crystal of WS$_2$ grown at anion share 0.75 and a temperature of 1100 °C, with niobium doping of 10^20.38 per cm³ by HSE06 defect energies with mass action (remark: in holes, at the solubility limit) -> log10 of the doping limit per cm³ 20.63
(100)-oriented ZnBa$_2$Sb$_2$ surface (Ibam) by RPBE -> barrier to splitting gaseous NH3 in RPBE 1.16 eV, barrier to splitting adsorbed NH3 in RPBE 1.58 eV, transition-state energy for splitting NH3 in RPBE 1.16 eV, adsorption energy of whole NH3 in RPBE -0.42 eV, energy of NH3's fragments side by side in RPBE 0.62 eV
HF with O=C(O)C$_1$CC$_1$ as an additive (temperature 160 °C, pressure 3000 Pa) by B3LYP-D3(BJ) saddle energies with OrbMol vibrations in Eyring rates (remark: the pressure is the additive's, beside 1,000 Pa of HF) -> helper's share of the nitride's rate 0.83, log10 of the nitride's etch rate in nm/min -2.27, log10 of the selectivity for nitride 4.35
BiIrSc (Cmcm) by r2SCAN+rVV10 -> volume 22.3 Å³/atom